formula  case  functional  Lu–O interatomic distance [angstrom]
gaseous LuO⁻  singlet, anion of: lutetium monoxide  ωB97X-D3(BJ)  1.827